DFT results

Cs₂H₆KRb₃ in C2/m by r2SCAN+rVV10 -> field gradient Vzz (Cs) 2.70 ×10²¹ V/m², field gradient's asymmetry (Cs) 0.84, quadrupole coupling size (Cs) 0.224 MHz, highest NQR line (Cs) 0.044 MHz, field gradient Vzz (K) 0.59 ×10²¹ V/m², field gradient's asymmetry (K) 0.02
KVF6 in R-3 by r2SCAN+SOC -> valence spin splitting 0.00 meV, valence spin splitting coefficient α 0.00 eV Å, conduction spin splitting 0.00 meV, conduction spin splitting coefficient α 0.00 eV Å
N₄Ta₂Y in Cmcm by r2SCAN -> interband ε2 (3 eV) 6.6, interband ε2 (5 eV) 9.0
CoPdZnZr₂ in P2₁/m by r2SCAN -> elastic constant (C46) 1.6 GPa
LiZnPO₄·H₂O in Pca2₁ by r2SCAN -> nearest neighbours (H–O) 0.97 Å, nearest neighbours (P–O) 1.54 Å, nearest neighbours (Li–O) 1.91 Å, nearest neighbours (Zn–O) 1.93 Å
IrSi₂Zr in Cmcm by r2SCAN -> states at the Fermi level 0.56 per eV per atom
GaTi₂V in P4/mmm by r2SCAN -> formation energy -0.32 eV/atom
Cu₂RaS₂ in I4/mmm by HSE06 -> calculated band gap 1.67 eV
Al₅Mg₇Sr in Imm2 by r2SCAN -> unscreened plasma energy of free electrons 5.06 eV, least unscreened plasma energy over polarisations 4.26 eV, lowest plasmon 12.26 eV, plasmonic quality −ε1/ε2 at 633 nm 1.1, sunlight absorbed by an opaque piece 20 %, daylight through a 10 nm film 17 %
BaGeS₃ in P2₁/c by r2SCAN+rVV10 -> electrons per atom (filled shells, Ba 5p) 6.0, band centre from the valence band top (filled shells, Ba 5p) -12.32 eV, electrons per atom (filled shells, Ge 4s) 1.2, band centre from the valence band top (filled shells, Ge 4s) -9.88 eV, electrons per atom (filled shells, Ge 4p) 2.2, electrons per atom (filled shells, S 3p) 4.8
AlGa₃Ir₂Sc₂ in Cm by r2SCAN -> interband ε2 (3 eV) 14, interband ε2 (5 eV) 8.5
Sb3TeSe3 in I-43m by r2SCAN+rVV10 -> nearest neighbours (Sb–Se) 2.77 Å, nearest neighbours (Sb–Te) 2.94 Å
Co₂Ir₂Rh in P3̄m1 by r2SCAN (remark: metallic, and in good metals electrons carry most of the heat) -> bulk over shear modulus 1.79, longitudinal sound speed 5.66 km/s, transverse sound speed 3.20 km/s, mean sound speed 3.56 km/s, Debye temperature 451 K, minimum lattice thermal conductivity 1.2 W/(m K)
BaCl₈SnZn₂ in P3̄ by r2SCAN+rVV10 -> formation energy -1.71 eV/atom
ClCuK₄O₁₅V₅ in P4 by r2SCAN+U -> energy above hull 0.0 meV/atom, density 2.91 g/cm³
Pd₅Si in C2/m by r2SCAN -> elastic constant (C11) 260 GPa, elastic constant (C12) 137 GPa, elastic constant (C13) 139 GPa, elastic constant (C22) 230 GPa, elastic constant (C23) 159 GPa, elastic constant (C33) 237 GPa